Formula & Symmetry & Case & Functional & Remark & Result \\
\hline
In₃Ga₃P₂Sb₄ & Cm, monoclinic & Cd_In (site 1 of 3), 1 in every 9 substituted & HSE12 & - & density of states within about 0.4 eV of the Fermi energy 0.115 states/eV per atom \\
La₂Ni₃Au₄ & Fmmm, orthorhombic & - & LDA & doubtful: it includes the strain energy of another functional's geometry & E_f -0.49 eV per atom \\